Simulation summary

## the reaction Si2H6* → 2 SiH3* on Si-terminated NbSi2(10-12) precovered with 5.2 I per nm², 1.53 nm² cell
r²SCAN+rVV10//rev-vdW-DF2 results
remark: the same calculation in rev-vdW-DF2 missed its lab check on clean surfaces' barriers; the surface itself rearranges; an adsorbed state may be short-lived; the layer rearranges into a higher form than its reference, and a lower one may exist; no saddle, and the path may rise further
E$_a$ along the proposed path (from the adsorbed reactant): 1.74 eV

## In-Ga-O in the amorphous phase (In:Ga at. ratio 1:1), In atom (neighbours O at 2.07, 2.07, 2.10 and 2.19 Å; H at 1.90 Å; nearest metal Ga at 3.29 Å; 1.9 Å from the defect) at an O vacancy holding two H (charge 0; as two H on metals; the missing O was bonded to 3 In and 1 Ga; nearest metals In at 1.9 Å, In at 2.1 Å, Ga at 2.4 Å, In at 2.5 Å and In at 3.9 Å)
r2SCAN results
remark: not checked against measurements; a learned potential made the glass; with the core hole its sign may differ
initial-state In 1s core-level binding energy shift relative to the In average in the defect-free film: 0.26 eV
In 1s binding energy shift without final-state effects, relative to the same atom in the absence of the defect: 0.17 eV

## WS$_2$, PKA on the S sublattice, 2H, bonded to 3 W, 150 atoms at 0 K, r2SCAN+rVV10 lattice, kick [-1 0.24 0.76 0.03], 38° off bond, 0.9 Å impact parameter with the S atom 3.0 Å ahead
r²SCAN molecular dynamics results
maximum excursion d$_{max}$ of the primary knock-on atom (PKA) following a recoil of 6.91 eV: 1.10 Å
maximum excursion d$_{max}$ of the primary knock-on atom (PKA) following a recoil of 9.95 eV: 1.93 Å
maximum excursion d$_{max}$ of the primary knock-on atom (PKA) following a recoil of 11.9 eV: 2.47 Å
maximum excursion d$_{max}$ of the primary knock-on atom (PKA) following a recoil of 14.3 eV: 3.13 Å
maximum excursion d$_{max}$ of the primary knock-on atom (PKA) following a recoil of 17.2 eV: 3.59 Å
maximum excursion d$_{max}$ of the primary knock-on atom (PKA) following a recoil of 18.8 eV: 3.81 Å

## cubic Sc2O3 in Ia-3, Al on Sc's site next to a vacancy of O, charge +2, C1 symmetry
RPBE at r²SCAN's lattice results
remark: the structure may be metastable in r2SCAN
average distance between the defect Al atom and 3 neighboring O atoms: 1.877 Å

## CH$_3$CH$_2$OH(ads) → CH$_3$CH$_2$O(ads) + H(ads) on MeCp-covered Ir(111) (1.9 MeCp/nm²), periodic surface cell of 1.61 square nanometres
RPBE//rev-vdW-DF2 results
remark: any barrier to entering the layer is left out
transition-state energy relative to the gas-phase reactant: 1.04 eV

## ZrSiO$_4$ in I4$_1$/amd, no. 141, Al$_\text{Si}$-F$_\text{O}$ pair, charge -1, spin 1/2, about Cs symmetry, nucleus: O with 1 Si at 1.61 Å and 2 Zr at 2.16 to 2.19 Å, 2.16 Å from the atom with the most spin
HSE06 results
remark: the sign means little, as η is near 1
nuclear quadrupole coupling constant of ¹⁷O: -2.81 MHz
electric field gradient asymmetry parameter: 0.95

## lithium in place of an tungsten atom in amorphous W$_{50}$Si$_{20}$N$_{30}$, averaged over the different sites
PBEsol on r²SCAN geometries results
remark: not checked against measurements; a learned potential made the glass
E$_{sub}$ with μ_Li and μ_W set to the bulk elements: 0.08 eV

## V_O near the orthorhombic HfO$_2$(100)/amorphous SiO$_2$ interface, depth 1.8 Å in o-HfO$_2$ (from interface 1), 3-fold Hf-coordinated site
HISS results
remark: one site in one model; a metastable level in HSE06; the defect moves or rebonds away from this site; the same calculation in HSE06 missed its lab check
position of the +2/+1 level above the valence-band top of orthorhombic HfO$_2$: 6.79 eV
position of the +2/-2 level above the valence-band top of orthorhombic HfO$_2$: 5.75 eV

## monoclinic HfO$_2$ in P2$_1$/c, no. 14, C$_\text{O}$-La$_\text{Hf}$ pair, at the O site with 4 Hf neighbors (average distance 2.20 Å), spin moment 0 μB in the -1 charge state and 1 μB in the -2 charge state, with the -2 charge state in a metastable structure
HISS results
remark: a lower electronic state was found; the host also self-traps holes; such values missed their lab check
FWHM at 0 K of the luminescence from hole capture by a centre of charge -2: 0.45 eV

## elementary step SiH$_4$(ads) + Cl(ads) → SiH$_3$(ads) + HCl(ads) on the Si-terminated (110) surface of Mo$_5$Si$_3$
optB88-vdW//rev-vdW-DF2 results
remark: not checked against measurements
surface reaction energy ΔE, each adsorbate in its own cell: 1.15 eV

## SiO$_2$(101) (α-cristobalite, 4.9 single silanols/nm²), reaction La-O-H* + SiH(NMe2)3 → La-O-SiH(NMe2)2* + HNMe2 (next cycle's ligand exchange; following O-H* + LaCp3 → O-La(C5H5)2* + CpH and then O-La(C5H5)2* + H2O → O-La(C5H5)(OH)* + CpH and then O-La(C5H5)(OH)* + H2O → O-La(OH)2* + CpH; the grafted La is bonded to two O and two OH of the surface), computational cell spanning 1.63 nm^2
r²SCAN+rVV10 results
remark: this method missed its lab check on barriers; a higher saddle may lie on the way; the by-product is still bonded; the reference surface relaxed to a lower form; the starting fragment isn't quite the equation's
reverse barrier height measured from the adsorbed product state: 0.70 eV
maximum rise in energy from any state to a later one on the full reaction and desorption profile: 0.67 eV

## reaction CuI* → Cu* + I* on Al-terminated θ-CuAl2(001) precovered with 19.2 H per nm², periodic surface cell of 1.46 square nanometres
harmonic transition-state theory on r²SCAN+rVV10//rev-vdW-DF2 results
remark: the same calculation in rev-vdW-DF2 missed its lab check on clean surfaces' barriers; the layer rearranges into a higher form than its reference, and a lower one may exist; no saddle was found on the path
log10 k$_{fwd}$ (s⁻¹) at 200 °C: 5.8
log10 k$_{fwd}$ (s⁻¹) at 300 °C: 7.1
log10 k$_{fwd}$ (s⁻¹) at 400 °C: 8.0
log10 of the site-normalized backward rate constant in s⁻¹ at unit coverages, 300 °C: 6.7
log10 of the reactive uptake coefficient at 300 °C, excluding site blocking by the layer: 0.0

## bixbyite Y$_2$O$_3$, Al$_\text{Y}$-F$_\text{O}$ pair, ground-state configuration in each charge state
HSE06 results
remark: the supercell may bias an open shell's anisotropy; not checked against measurements
lowest (most negative or least positive) strain derivative of the formation energy among defect orientations, (001) biaxial tension, q = 0: 82 meV/%
(dE_f/dε_∥)_max over orientations, (001) biaxial strain, tension positive, q = 0: 106 meV/%
dE_f/dε for uniaxial stress ∥ [110] (ε > 0 in tension, q = 0, min. over orientations): 13 meV/%
highest slope of formation energy vs. tensile strain among defect orientations, uniaxial stress along [110], charge 0: 61 meV/%

## diamond (C), B$_\text{C}$-Ge$_\text{C}$ pair, ground-state configuration in each charge state
DD-r²SCAN results
trap level E$_t$ − E$_v$ (0/+): 0.52 eV
dε(+1/0)/dP, referenced to the VBM: 2 meV/GPa
pressure derivative of the (+1/0) level depth below the conduction-band minimum: 4 meV/GPa

## C on Si's site near the interface of SiO2 on the polar faces of 4H-SiC (model 3), 1.7 Å into the amorphous SiO2 from interface 1, the Si face, (0001), of 4H-SiC against SiO2, at a site bonded to 4 O
TASK results
remark: one site in one model; the same calculation in HSE06 missed its lab check
ε(0/-2) − E$_{VBM}$, 4H-SiC: 2.39 eV

## uncoated rutile-phase SnO$_2$(110), ordered monolayer of the phosphonic acid C11H25O3P (R-PO(OH)2 → RPO3H* + H*, R = undecyl, H* on a surface anion)
r²SCAN+rVV10 on rev-vdW-DF2 geometries results
remark: this kind of calculation missed its lab check; sensitive to the slab's thickness; at one density or more, not every molecule is bonded to the surface; at one density or more, a proton has passed between the heads, so the equation gives their average form; at one density or more, protons moved, so the layer isn't quite the equation's product
grafting density giving the lowest per-molecule energy (of 2.33, 3.11 and 4.66): 2.33 molecules/nm²

## diamond cubic Si, In$_\text{Si}$-Cr$_\text{i}$ pair, charge 0, spin 5/2, about C3v symmetry, nucleus: Si with 4 Si at 2.32 to 2.36 Å, 4.82 Å from the atom with the most spin, mean of 3 alike
r²SCAN on HSE06 geometries results
spin density integrated over the atom's Voronoi cell: 0.016 electrons

## CoSi$_2$ in Fm$\bar{3}$m, no. 225, point defect He$_\text{i}$, most favorable position, He surrounded by 8 Si and 6 Co atoms
r2SCAN results
He Bader charge: -0.12 e
QTAIM atomic basin volume of He: 4.0 Å³

## bare (111)-oriented rhodium surface, N atom (in C2H6N; bonded to 2 C, and to 2 Rh of the surface) of the adsorbed product of the step SiMe3(NMe2) → SiMe3* + NMe2*, coverage = 1.01/nm2
PBEsol ΔSCF on r²SCAN+rVV10 geometries results
remark: its lab check passed, but had no case like this; the product may have lower forms
binding energy of the N 1s photoemission line (zero at the Fermi level, calibrated using one measured line): 398.63 eV

## β-Si$_3$N$_4$(0001) covered with NH$_2$ (6.0 nm⁻²) and NH (6.0 nm⁻²), band of the antisymmetric N-H stretch of hydrogen-bonded NH2 bonded to Hf and Si (one mode per cell) at the reacting site after the step N-HfCl3* + N2H4 → N-HfCl2(NHNH2)* + HCl (earlier: HfCl4 binds at N-H and loses Cl as HCl), slab model with a cell area of 1.5 nm²
rev-vdW-DF2 results
remark: the product may have lower forms
average length of the stretching bonds: 1.027 Å

## the aqueous cleavage of the Si-O bond of Si(OH)2-O in the ring Si(OH)2O(SiH2O)3 (a cluster model of SiO2) by water (helped by NH3), 3 further explicit waters, etchant at 1 mol/L, associative path
LC-ωPBE-D3(BJ)/SMD//B3LYP-D4 results
remark: this method missed its lab check
Gibbs free energy of association of the separated reactants into the reactant complex at 25 °C: 8.7 kJ/mol
first transition-state free energy with respect to infinitely separated reactants (silicon–oxygen bond formation and hydrogen transfer, 25 °C): 49.7 kJ/mol
ΔG(INT) vs. separated reactants (adduct, 25 °C): 37.2 kJ/mol
Gibbs free energy change ΔG on going from the separated reactants to the second TS (Si–O scission) at 25 °C: 61.4 kJ/mol
relative Gibbs energy of the post-reaction complex (25 °C, separated reactants as zero): 12.3 kJ/mol

## CoAl in Pm$\bar{3}$m, no. 221, tensile loading in the [110] direction, uniaxial stress state
r2SCAN results
remark: run without spin, though a magnetic state lies lower at the highest stress
true tensile stress at 1% strain: 3.50 GPa
true tensile stress at 2.5% strain: 8.50 GPa
true tensile stress at 5% strain: 16.0 GPa
true tensile stress at 7.5% strain: 22.4 GPa
true tensile stress at 10% strain: 27.7 GPa

## amorphous 1:1:4 indium-gallium-zinc oxide, Zn atom (bonded to 3 O and 1 H; to 4 O without the defect; 1.83 Å from the defect) at an O vacancy holding one H (charge +1; as H on metal; the missing O was bonded to 1 In, 1 Ga and 2 Zn; nearest metals Ga at 1.8 Å, Zn at 2.0 Å, In at 2.5 Å, Zn at 2.6 Å and Ga at 3.2 Å)
r2SCAN results
remark: such values missed their lab check; a learned potential made the glass
⁶⁷Zn quadrupole coupling C_Q (eQV_zz/h): -23.8 MHz
quadrupolar asymmetry parameter η$_Q$: 0.89

## reaction Hf(N(CH3)2)4(NH2)* + H* → Hf(N(CH3)2)3(NH2)* + HN(CH3)2* on Hf/N-terminated HfN(100)
optB88-vdW//rev-vdW-DF2 results
remark: the same calculation in rev-vdW-DF2 missed its lab check; a much lower path may exist
E$_a$ relative to separately adsorbed reactants: 2.15 eV